* monoclinic HfO2 (P21/c), Lu on Hf's site next to Lu on Hf's site, net spin 1 μB at charge +1 and 0 μB at charge 0: HISS (remark: such values missed their lab check) ħΩ (charge +1, +1/0 configuration coordinate) 26 meV, Franck–Condon relaxation energy in charge state 0 after a vertical transition from charge state +1 1.47 eV, HR factor, q = 0, starting at the q = +1 geometry 46, ħΩ (charge 0, +1/0 configuration coordinate) 28 meV, spectral width of the emission at T = 0 K (e⁻ capture, initial q = +1) 0.55 eV
* c-silicon, Zn(Si)-Na(i) associate, spin magnetic moments of 1 and 0 μB in charge states 0 and -1, respectively: DFT-HSE06 (remark: such values missed their lab check) ħΩ (charge 0, 0/-1 configuration coordinate) 18 meV, Franck–Condon relaxation energy in charge state -1 after a vertical transition from charge state 0 0.22 eV, HR factor, q = -1, starting at the q = 0 geometry 8.1, ħΩ (charge -1, 0/-1 configuration coordinate) 27 meV, spectral width of the emission at T = 0 K (e⁻ capture, initial q = 0) 0.17 eV
* bixbyite indium oxide, Br(O) center, spin magnetic moments of 1 and 0 μB in charge states +2 and +1, respectively: DD-r2SCAN (remark: such values missed their lab check) ħΩ (charge +2, +2/+1 configuration coordinate) 18 meV, Franck–Condon relaxation energy in charge state +1 after a vertical transition from charge state +2 1.36 eV, HR factor, q = +1, starting at the q = +2 geometry 55, ħΩ (charge +1, +2/+1 configuration coordinate) 22 meV, spectral width of the emission at T = 0 K (e⁻ capture, initial q = +2) 0.46 eV
* cubic yttrium oxide (No. 206), O(i) center, spin magnetic moments of 1 and 0 μB in charge states +1 and 0, respectively: DFT-r2SCAN (remark: such values missed their lab check) ħΩ (charge +1, +1/0 configuration coordinate) 19 meV, Franck–Condon relaxation energy in charge state 0 after a vertical transition from charge state +1 1.28 eV, HR factor, q = 0, starting at the q = +1 geometry 38, ħΩ (charge 0, +1/0 configuration coordinate) 28 meV, spectral width of the emission at T = 0 K (e⁻ capture, initial q = +1) 0.47 eV